DFT results

A random distribution of Cu on the Al sublattice of Al (aluminum) in Fm3̄m, No. 225 (5.8 per 100 lattice sites) was studied in PBEsol, where its root-mean-square displacement of atoms from their ideal lattice positions equals 0.05 Å and its maximum principal strain relative to the perfect crystal at equal volume, in any cell, ±2 percentage points equals 0.5 %.
Within PBEsol, a random distribution of Nb on the Rh sublattice of Rh (rhodium) in Fm3̄m, No. 225 (5.8 per 100 lattice sites) is found to have a root-mean-square displacement of atoms from their ideal lattice positions of 0.03 Å and a maximum principal strain relative to the perfect crystal at equal volume, in any cell, ±2 percentage points of 0.1 %.
Within PBEsol, a random distribution of Pd on the Ta sublattice of Ta (tantalum) in Im3̄m, No. 229 (3.0 per 100 lattice sites) is found to have a root-mean-square displacement of atoms from their ideal lattice positions of 0.02 Å and a maximum principal strain relative to the perfect crystal at equal volume, in any cell, ±2 percentage points of 0.2 %.
Within PBEsol, a random distribution of W on the Mo sublattice of Mo (molybdenum) in Im3̄m, No. 229 (25.0 per 100 lattice sites) is found to have a root-mean-square displacement of atoms from their ideal lattice positions of 0.00 Å and a maximum principal strain relative to the perfect crystal at equal volume, in any cell, ±2 percentage points of 0.2 %.
Within PBEsol, a random distribution of Ti on the Al sublattice of NiAl (nickel monoaluminide) in Pm3̄m, No. 221 (6.1 per 100 lattice sites, or 12% of the Al sites) is found to have a root-mean-square displacement of atoms from their ideal lattice positions of 0.02 Å and a maximum principal strain relative to the perfect crystal at equal volume, in any cell, ±2 percentage points of 0.2 %.
Within PBEsol, a random distribution of In on the Si sublattice of NiSi (nickel monosilicide) in Pnma, No. 62 (12.0 per 100 lattice sites, or 24% of the Si sites) (remark: a cell changed shape, which a film might not allow) is found to have a root-mean-square displacement of atoms from their ideal lattice positions of 0.22 Å and a maximum principal strain relative to the perfect crystal at equal volume, in any cell, ±2 percentage points of 4.7 %.